langasite-type Ca₃Al₃Si₂NbO₁₄ by MGGAC (remark: doubtful) -> harmonic mean of the directional hole effective masses 3.073 m₀
Au₂Ga₂TeSe₃ (space group C2) by HSE06 hybrid DFT -> harmonic mean of the directional hole effective masses 0.171 m₀
Cd₂Be₂SSe₃ (space group P3m1) by LAK -> harmonic mean of the directional hole effective masses 0.492 m₀
CdZrSeO6 (space group P312) by r2SCAN meta-GGA (remark: doubtful) -> harmonic mean of the directional hole effective masses 2.877 m₀
lanthanum zinc palladium oxide (La₂ZnPdO₆) (space group R-3) by r²SCAN+rVV10 -> harmonic mean of the directional hole effective masses 2.355 m₀
Mg₂Bi₂S₄IBr (space group Cm) by r²SCAN+D3(BJ)-ATM (remark: doubtful) -> harmonic mean of the directional hole effective masses 0.985 m₀
Ga₃PAsSb (space group Imm2) by DFT (PBEsol) (remark: doubtful: the gap is so narrow that the bands may be inverted) -> harmonic mean of the directional hole effective masses 0.065 m₀
Sc2TaNbO8 (space group P2) by r2SCAN meta-GGA (remark: doubtful) -> harmonic mean of the directional hole effective masses 2.566 m₀
mercuric tungstate (HgWO₄) (space group I4₁/a) by DFT (PBEsol) -> harmonic mean of the directional hole effective masses 2.117 m₀, elastic stiffness constant C11 121.2 GPa, elastic stiffness constant C12 82.17 GPa, elastic stiffness constant C13 81.58 GPa, elastic stiffness constant C33 126.6 GPa
aluminum rhodium fluoride (AlRhF₆) (space group R-3) by r²SCAN+D3(BJ)-ATM (remark: doubtful) -> harmonic mean of the directional hole effective masses 6.426 m₀
RbScS₂O₈ (space group P-3m1) by DFT (PBEsol) (remark: doubtful) -> harmonic mean of the directional hole effective masses 3.255 m₀
magnesium cadmium mercury selenide (Mg₂CdHgSe₄) (space group Pm) by MN15-L -> harmonic mean of the directional hole effective masses 0.571 m₀
Mg2CdHgZnSe5 (space group Cm) by r2SCAN meta-GGA -> harmonic mean of the directional hole effective masses 0.368 m₀, Voigt–Reuss–Hill shear modulus 17.87 GPa, Young's modulus E in the Hill approximation 48.14 GPa, ν (Hill average) 0.347, aggregate compressional wave velocity VP 3.855 km s⁻¹
nickel(II) perrhenate (NiRe₂O₈) (space group P-3m1) by rVV10 -> harmonic mean of the directional hole effective masses 3.402 m₀, maximum local spin moment 1.622 μ_B
GaAl₂P₂Sb (space group Imm2) by WC -> harmonic mean of the directional hole effective masses 0.231 m₀
ScBS₃ (space group R-3c) by DFT-LDA -> harmonic mean of the directional hole effective masses 0.499 m₀
Li₂RhO₂F (space group P-3m1) by DFT (PBEsol) (remark: doubtful) -> harmonic mean of the directional hole effective masses 5.683 m₀
GaNbO4 (space group I-4) by mBEEF (remark: doubtful) -> harmonic mean of the directional hole effective masses 5.478 m₀
MgThI₄Br₂ (space group C2/m) by rVV10 -> harmonic mean of the directional hole effective masses 1.465 m₀, Voigt–Reuss–Hill shear modulus 6.50 GPa, Young's modulus E in the Hill approximation 16.78 GPa, highest Gamma-point phonon wavenumber of the calculated cell 258.0 1/cm, energy relative to the composition-weighted average of MgThI₆ and MgThBr₆ in their P-31m forms 1.807 meV/atom, ν (Hill average) 0.290
Pb6HfO8 (space group Fm-3m) by r²SCAN+rVV10 (remark: doubtful) -> harmonic mean of the directional hole effective masses 0.378 m₀
ZrGe2O6 (space group P-31m) by r2SCAN meta-GGA -> harmonic mean of the directional hole effective masses 1.921 m₀, Voigt–Reuss–Hill shear modulus 126.0 GPa, Young's modulus E in the Hill approximation 320.7 GPa, elastic stiffness constant C11 423.3 GPa, elastic stiffness constant C12 169.4 GPa
CsRbNa2BrCl3 (space group Cm) by PBEsol+D3(BJ) (remark: doubtful) -> harmonic mean of the directional hole effective masses 1.364 m₀
K3AuS2 (space group R-3c) by r2SCAN meta-GGA (remark: doubtful) -> harmonic mean of the directional hole effective masses 3.157 m₀
indium titanium chloride (In₂TiCl₆) (space group C2/m) by DFT-LDA (remark: doubtful) -> harmonic mean of the directional hole effective masses 0.723 m₀